crystal; space group; case; method; result; expt.
hexagonal Hf6RuSb2 (hafnium ruthenium antimonide); P-62m; -; DFT-r2SCAN; "crystallographic density D_x 12.45 g/cm3; ΔE vs. competing phases 15 meV per atom; atomization energy per atom 6.05 eV/atom; density of states at the Fermi level 0.64 per eV per atom"; -
rhombohedral KPtSb2 (potassium platinum antimonide); R3m; -; r2SCAN+rVV10; "crystallographic density D_x 6.96 g/cm3; ΔE vs. competing phases 16 meV per atom; atomization energy per atom 3.69 eV/atom; density of states at the Fermi level 0.30 per eV per atom"; -
orthorhombic GeIrO4; Cmmm; -; DFT-r2SCAN; "crystallographic density D_x 9.02 g/cm3; ΔE vs. competing phases 99 meV per atom; atomization energy per atom 5.01 eV/atom; density of states at the Fermi level 0.24 per eV per atom"; -
CrSiSe3; R-3; -; r2SCAN+rVV10; "crystallographic density D_x 4.78 g/cm3; ΔE vs. competing phases -26 meV per atom; atomization energy per atom 4.00 eV/atom"; -
triclinic ZnIn2SeS3; P1; -; r2SCAN+rVV10; "crystallographic density D_x 4.56 g/cm3; ΔE vs. competing phases 25 meV per atom; atomization energy per atom 3.49 eV/atom"; -
α-Ta3P; -; -; DFT-r2SCAN; "crystallographic density D_x 14.68 g/cm3; ΔE vs. competing phases -54 meV per atom; atomization energy per atom 7.48 eV/atom; density of states at the Fermi level 0.50 per eV per atom"; density = 14.746 g/cm³ (X-ray)
Li2In2SiS6; Cc; -; r2SCAN+rVV10; "crystallographic density D_x 3.21 g/cm3; ΔE vs. competing phases -16 meV per atom; atomization energy per atom 3.93 eV/atom"; density = 3.203 g/cm³ (monoclinic, from X-ray cell)
monoclinic Y2MgBe2Si2O10; P21/c; -; DFT-r2SCAN; "crystallographic density D_x 4.16 g/cm3; ΔE vs. competing phases -18 meV per atom; atomization energy per atom 6.61 eV/atom"; -
trigonal Gd2SiI2; P-3m1; -; DFT-r2SCAN; "crystallographic density D_x 5.72 g/cm3; ΔE vs. competing phases -8 meV per atom; atomization energy per atom 4.34 eV/atom"; -
orthorhombic K2CuSb (potassium copper antimonide); Cmcm; -; DFT-r2SCAN; "crystallographic density D_x 3.37 g/cm3; ΔE vs. competing phases 15 meV per atom; atomization energy per atom 2.45 eV/atom"; -
tetragonal MoGeSi; P4/nmm; -; DFT-r2SCAN; "crystallographic density D_x 7.26 g/cm3; ΔE vs. competing phases -6 meV per atom; atomization energy per atom 5.04 eV/atom; density of states at the Fermi level 0.12 per eV per atom"; -
cubic LiBC4N4 (LiTCB); P-43m; -; DFT-PBEsol; "crystallographic density D_x 1.22 g/cm3; ΔE vs. competing phases 487 meV per atom"; density = 1.228 g/cm³ (cubic, calculated from X-ray cell)
hafnium lead carbide MAX phase; -; -; DFT-r2SCAN; "crystallographic density D_x 13.32 g/cm3; ΔE vs. competing phases -40 meV per atom; atomization energy per atom 6.51 eV/atom; density of states at the Fermi level 0.36 per eV per atom"; -
Na2ThSe3; C2/m; -; r2SCAN+rVV10; "crystallographic density D_x 5.30 g/cm3; ΔE vs. competing phases -116 meV per atom; atomization energy per atom 4.55 eV/atom"; -
rhombohedral Y4CuS3 (yttrium copper sulfide); R-3m; -; DFT-r2SCAN; "crystallographic density D_x 4.93 g/cm3; ΔE vs. competing phases 44 meV per atom; atomization energy per atom 5.39 eV/atom; density of states at the Fermi level 0.44 per eV per atom"; -
B3 aluminium arsenide; -; -; r2SCAN+rVV10; "crystallographic density D_x 3.72 g/cm3; atomization energy per atom 4.01 eV/atom"; density = 3.79 g/cm³ (298 K), cohesive energy = 3.78 eV per atom
tetragonal intermetallic TaRuPd2; I4/mmm; -; DFT-r2SCAN; "crystallographic density D_x 13.71 g/cm3; ΔE vs. competing phases 124 meV per atom; atomization energy per atom 5.90 eV/atom; density of states at the Fermi level 0.63 per eV per atom"; -
tetragonal Zr15WO32 (zirconium tungsten oxide); I-42m; -; PBE0; "crystallographic density D_x 6.45 g/cm3; ΔE vs. competing phases 53 meV per atom"; -
orthorhombic lanthanum scandium oxide; -; -; r2SCAN+rVV10; "crystallographic density D_x 5.83 g/cm3; ΔE vs. competing phases -72 meV per atom; atomization energy per atom 7.28 eV/atom"; density = 5.786 g/cm³ (perovskite, from unit-cell volume)
trigonal Cs2HfF6 (caesium hexafluorohafnate); P-3m1; -; DFT-r2SCAN; "crystallographic density D_x 5.27 g/cm3; ΔE vs. competing phases -43 meV per atom; atomization energy per atom 5.17 eV/atom"; -
trigonal Pb5Bi2S8 (lead bismuth sulfide); P-3m1; -; DFT-r2SCAN; "crystallographic density D_x 7.06 g/cm3; ΔE vs. competing phases 15 meV per atom; atomization energy per atom 3.39 eV/atom"; -
monoclinic Na2CdSiO4; Pc; -; DFT-r2SCAN; "crystallographic density D_x 3.79 g/cm3; ΔE vs. competing phases 6 meV per atom; atomization energy per atom 4.63 eV/atom"; -
Ta2AlC MAX phase; P63/mmc; -; DFT-r2SCAN; "crystallographic density D_x 11.69 g/cm3; ΔE vs. competing phases 6 meV per atom; atomization energy per atom 7.34 eV/atom; density of states at the Fermi level 0.31 per eV per atom"; density = 11.46 g/cm³
cubic Nb3Sb2Te5; Pm-3m; no spin; r2SCAN+rVV10; "crystallographic density D_x 8.04 g/cm3; atomization energy per atom 4.34 eV/atom"; -
orthorhombic Cu3GeSe4; Pmn21; -; DFT-r2SCAN; "crystallographic density D_x 5.70 g/cm3; ΔE vs. competing phases 9 meV per atom; atomization energy per atom 3.51 eV/atom; density of states at the Fermi level 0.46 per eV per atom"; -
T′-La2CuO4; I4/mmm; -; DFT-r2SCAN; "crystallographic density D_x 6.69 g/cm3; ΔE vs. competing phases -7 meV per atom; atomization energy per atom 6.18 eV/atom"; La2CuO4 (Cmce): density = 7.03 g/cm³ (single crystal, annealed in N2)
tetragonal HfNi2B2 (hafnium nickel boride); I4/mmm; -; DFT-r2SCAN; "crystallographic density D_x 10.46 g/cm3; ΔE vs. competing phases 30 meV per atom; atomization energy per atom 6.29 eV/atom; density of states at the Fermi level 0.50 per eV per atom"; -
triclinic Mn16TiSi15O48; P1; -; PBE0; "crystallographic density D_x 3.77 g/cm3; ΔE vs. competing phases 10 meV per atom"; -
tetragonal YFeSi3 (yttrium iron silicide); I4mm; -; DFT-r2SCAN; "crystallographic density D_x 4.86 g/cm3; ΔE vs. competing phases 51 meV per atom; atomization energy per atom 5.04 eV/atom; density of states at the Fermi level 0.38 per eV per atom"; -
CdTiO3; Pna21; -; r2SCAN+rVV10; "crystallographic density D_x 6.33 g/cm3; ΔE vs. competing phases 15 meV per atom; atomization energy per atom 5.54 eV/atom"; CdTiO3 (orthorhombic, Pnma): density = 6.5 g/cm³ (298 K)
monoclinic YGa3N4 (yttrium gallium nitride); Cm; -; DFT-r2SCAN; "crystallographic density D_x 5.66 g/cm3; ΔE vs. competing phases 220 meV per atom"; -
monoclinic MgBe2Te3 (magnesium beryllium telluride); Cc; -; vdW-DF3-opt2; "crystallographic density D_x 4.57 g/cm3; ΔE vs. competing phases 43 meV per atom"; -